DFT results

GeN4Si2 (P21/m), -1% biaxial strain in the (001) plane
functional: PBE0@PBE
calculated smallest direct gap: 6.027 eV